Calculated properties

With rVV10, we obtain for sulfur on the selenium site (site 2 of 4) in orthorhombic Mo3VSe8 [#25] (6.25% S doping) a DOS near E_F (about ±0.4 eV) of 0.383 states/eV per atom.

With r2SCAN meta-GGA, we obtain for the (001) surface of Zr2TaGe6 [C222] (13.9 Å film) a mean NN distance of 2.720 Å, a separation of the film's two opposite outermost atomic planes of 11.65 Å and a separation of the closest pair of atoms of 2.688 Å.

With r2SCAN+SOC, we obtain for tetragonal Zn2In3(100) [#127] (14.4 Å thin film) a DOS near E_F (about ±0.2 eV) of 0.337 states/eV per atom.

Calculations on magnesium on the copper site (site 5 of 5) in orthorhombic Pt4NiCu11 [#69] (substituted fraction x = 1/22) with r2SCAN meta-GGA yield a DOS near E_F (about ±0.4 eV) of 0.558 states/eV per atom.

With optB88-vdW, we obtain for orthorhombic HfCoSi [#62] a DOS near E_F (about ±0.4 eV) of 0.684 states/eV per atom.

Calculations on cubic SrGa2O4 [#227] with r2SCAN meta-GGA yield a VRH Poisson's ratio of 0.419.

With HSE06 hybrid DFT, we obtain for gallium on the tin site in orthorhombic Pd2Sn [#62] (substituted fraction x = 1/8) a DOS near E_F (about ±0.4 eV) of 0.255 states/eV per atom.

Calculations on a neutral Al vacancy (next to 8 Al, 3 Ti and 1 W) in TiNbWAl9 [Cm] (36-atom cell) with DFT (PBEsol) yield a DOS near E_F (about ±0.4 eV) of 0.326 states/eV per atom.

With HSE06 hybrid DFT, we obtain for CaHfIr [P4/nmm] a DOS near E_F (about ±0.4 eV) of 0.762 states/eV per atom.

Calculations on cubic Li4Hf3TiRh4Pb4 [#215] with EV93 yield a median optical excitation energy of 2.848 eV.

With r2SCAN meta-GGA, we obtain for a neutral sulfur monovacancy (site 4 of 4) in a sheet of Hf3PtS8 (36-site supercell) a distance between the outermost atomic planes of 3.317 Å, an average outward displacement of the defect's nearest neighbors of 0.106 Å and a largest displacement magnitude among host-lattice atoms of 0.447 Å.

Calculations on tetragonal Ca4Fe4P4C3N [#107] with PET-OMat-S (machine-learned potential) yield an incompressibility of 111 GPa.

Calculations on monoclinic Sc6BiSe3(100) [#11] (10.0 Å thin film) with r2SCAN meta-GGA yield a specific surface energy of 0.91 J/m^2.

With SevenNet-l3i5 (machine-learned potential), we obtain for tetragonal Fe12ZnInGe2 [#139] an incompressibility of 181 GPa.

With vdW-DF3-opt2, we obtain for Ga substituting for Sn (next to 3 In, 4 Ni and 2 Rh) in RhNi5In3Sn3 [Pmm2] (1 in 6) (remark: doubtful: it includes the strain energy of another functional's geometry) an energy of substitution of -0.12 eV.

Calculations on bismuth on the strontium site in cubic perovskite SrSiO3 (substituted fraction x = 1/8) with HSE06 hybrid DFT yield a theoretical largest gap near E_F of 4.329 eV and a theoretical energy separation between the highest filled and lowest empty states of 0.000 eV.

With DFT (PBEsol), we obtain for Sc3Ag2Ga4 [C2/m] a Debye temperature Θ_D from the average sound velocity of 365.1 K.

Calculations on tetragonal Sc3Ir2Ni(101) [#123] (9.0 Å thin film) with DFT (PBEsol) yield a specific surface energy of 2.22 J/m^2.

Calculations on a neutral Zr vacancy in Hf6Zr2N [Fm-3m] (36-atom cell, from the pure elements) with HSE06 hybrid DFT (remark: doubtful: it includes the strain energy of another functional's geometry) yield a formation energy E_f of 2.64 eV.

With DFT (PBEsol), we obtain for the (10-10) surface of NbNi3 [P63/mmc] (8.8 Å film) a specific surface energy of 2.53 J/m^2.

Calculations on Sr4MgIn3 [R-3m] with PET-OMat-S (machine-learned potential) yield a Hill-averaged shear modulus G_H of 12.66 GPa, an isotropic Young's modulus in the Voigt–Reuss–Hill (VRH) scheme of 32.57 GPa, a c11 of 52.50 GPa, a c12 of 15.24 GPa, a c13 of 8.10 GPa and a c33 of 60.51 GPa.

With DFT (PBEsol), we obtain for the (110) surface of ZrPtCuAl [F-43m] (8.9 Å film) a specific surface energy of 1.79 J/m^2.

With HSE06 hybrid DFT, we obtain for neutral oxygen at an interstitial site in rhombohedral Na2YAgI6 [#146] (30-site supercell) a theoretical largest gap near E_F of 3.366 eV and a theoretical energy separation between the highest filled and lowest empty states of 3.366 eV.

With r2SCAN meta-GGA, we obtain for triclinic BiSbAsP [#1] a theoretical E_gap of 0.00 eV.